Simulation summary

Sc5CN4 (I4/m) by r2SCAN → formation energy -1.76 eV per atom